DFT results

Formula & Space group & Case & observed & Method & Remark & Result \\
\hline
W3MoCrN5 & P3m1 & point defect Sn_Mo, 1 in 4 & - & r²SCAN & - & density of states N(E) averaged over approximately E_F ± 0.4 eV 0.588 states/eV per atom \\
Si (silicon) & P2_1/m & neutral point defect He_i, 36-atom cell & undoped Si (diamond-type): band gap = 1.1 eV (indirect) & HISS & - & calculated width of the largest electronic gap close to E_F 1.674 eV; calculated HOMO-LUMO energy gap ΔE_HL 1.674 eV \\
MnFe2Co9 & P4/mmm & - & - & rVV10 & - & density of states N(E) averaged over approximately E_F ± 0.4 eV 1.274 states/eV per atom; degree of spin polarisation around E_F -35.91 %; largest atomic spin magnetic moment 2.505 μ_B \\
CuInGa4O8 & F-43m & neutral point defect Cu_Ga, 28-atom cell & - & r²SCAN & - & density of states N(E) averaged over approximately E_F ± 0.4 eV 0.186 states/eV per atom; degree of spin polarisation around E_F -84.83 %; net spin magnetic moment per cell 2.001 μ_B; largest atomic spin magnetic moment 0.666 μ_B \\
PdTeSe(010) slab & P2_1/m & 7.8 Å film & - & r2SCAN+SOC & - & E_vac − E_F 4.75 eV \\
Mg2YPd & Cmcm & Cu substituting for Pd, 1 in 6 & - & r2SCAN+SOC & - & density of states N(E) averaged over approximately E_F ± 0.4 eV 0.531 states/eV per atom \\
La2Pd2SiGe3 & Amm2 & - & - & HSE & - & density of states N(E) averaged over approximately E_F ± 0.4 eV 0.334 states/eV per atom; alloy formation enthalpy from the Cmcm parent compounds LaPdGe2 and LaPdSi2 14.10 meV per atom \\
BaIrPdIn2 & P4/nmm & - & - & GGA-PBEsol & - & ΔH_f -0.39 eV per atom \\
MoPd2 & Immm & - & - & GGA-PBEsol & - & density of states N(E) averaged over approximately E_F ± 0.4 eV 0.656 states/eV per atom \\
V2GaC & P63/mmc & (10-10) surface, 10.0 Å film & - & HSE & - & density of states N(E) averaged over approximately E_F ± 0.2 eV 0.456 states/eV per atom \\
YSc2Te4(001) slab & C2/m & 19.2 Å film & - & DFT-LDA & - & density of states N(E) averaged over approximately E_F ± 0.2 eV 0.549 states/eV per atom \\
YWN3 & C2/m & - & - & GGA-PBEsol & - & θ_D from the mean sound velocity 421.5 K \\
Cd4HgTeSSe3 & Pm & - & - & PET-OMAD-S+D3(BJ) (machine-learned potential) & - & ω_max(Γ) of the simulation cell 285.6 cm⁻¹; alloy formation enthalpy from the R3m parent compounds Cd4HgS2Se3 and Cd4HgTe2Se3 -1.300 meV per atom \\
GdRuO4 & P21/c & (001) surface, 10.8 Å film & - & r²SCAN & not the ground state; doubtful & E_vac − E_VBM 4.94 eV \\
HfZrAg(110) slab & I4mm & 4.5 Å film & - & r2SCAN+SOC & - & E_vac − E_F 3.86 eV \\
Ba4PtAg2 & C2/m & - & - & r²SCAN & - & minimum nearest-neighbour distance 2.872 Å \\
Ti4AuAsN2 & P-6m2 & - & - & r2SCAN+D3(BJ)-ATM & - & mean atomic volume 13.0 Å^3/atom \\
cubic spinel zinc germanate & - & - & - & GGA-PBEsol & - & reciprocal of the direction-averaged inverse hole effective mass 1.200 m_e; ω_max(Γ) of the simulation cell 718.6 cm⁻¹ \\
IrIn2O6 & Pnnm & - & - & PET-MAD-S 1.6 (machine-learned potential) & - & mean atomic volume 13.1 Å^3/atom \\
Mg5Sc3(100) slab & I4/mmm & 5.0 Å film & - & MACE-MPA-0 (machine-learned potential) & - & E_surf 0.87 J m-2 \\
CaSc4Pd5 & P4/mmm & (110) surface, 9.4 Å film & - & GGA-PBEsol & - & calculated VBM–CBM gap 0.00 eV \\
Mg2Cd2SeTe3 & R3m & point defect In_Cd (next to 4 Te), 1 in 8 & - & HSE & doubtful: the k-mesh, or the interpolation on it, may be too coarse & calculated width of the largest electronic gap close to E_F 1.522 eV \\
MnAuAg(100) slab & I4mm & 8.3 Å film & - & HSEsol & - & density of states N(E) averaged over approximately E_F ± 0.2 eV 0.333 states/eV per atom; degree of spin polarisation around E_F -24.81 %; largest atomic spin magnetic moment 4.579 μ_B \\
MoW5Ir4Ni2 & Cm & - & - & GGA-PBEsol & - & mean atomic volume 14.3 Å^3/atom \\
Al2NP & Pmc21 & C substituting for N, 1 in 16 & - & DFT-LDA & doubtful: it includes the strain energy of another functional's geometry & substitution energy E_sub 3.49 eV \\
Bi2As2Se3O4 & Amm2 & - & - & r²SCAN & doubtful: the cell and its end members may not have kept one structure & alloy formation enthalpy from the Amm2 parent compounds Bi4Se3O4 and As4Se3O4 23.80 meV per atom \\
LaCuZnGa2 & I-4m2 & point defect Li_Cu, 1 in 5 & - & r²SCAN & - & density of states N(E) averaged over approximately E_F ± 0.4 eV 0.396 states/eV per atom \\
Hf2ZrNbN4 & I-4m2 & neutral point defect V_N (next to 3 Hf, 1 Nb and 2 Zr), 32-atom cell, from the pure elements & - & GGA-PBEsol & doubtful & defect formation enthalpy ΔH_f 3.03 eV \\
Ni5GaBi & P4/mmm & - & - & GGA-PBEsol & - & density of states N(E) averaged over approximately E_F ± 0.4 eV 0.750 states/eV per atom \\
Sc4IrPt2Zn & R-3m & La substituting for Sc (8-fold site), 1 in 16 & - & DFT-LDA & - & density of states N(E) averaged over approximately E_F ± 0.4 eV 0.644 states/eV per atom \\
Ni5Cu3In4 & P3m1 & Cd substituting for In (next to 3 Cu, 3 In and 8 Ni), 1 in 12 & - & PET-OMat-S (machine-learned potential) & - & substitution energy E_sub 0.33 eV \\
CaMg8Y3 & P3m1 & neutral point defect V_Y (next to 12 Mg and 4 Y), 36-atom cell, from the pure elements & - & DFT-LDA & doubtful: it includes the strain energy of another functional's geometry & defect formation enthalpy ΔH_f 1.91 eV \\